DFT results

ωB97M-V without VV10//ωB97X-D3(BJ) gives gaseous Rh(MeCp)2 (name: bis(methylcyclopentadienyl)rhodium) a dipole moment of 0.52 D.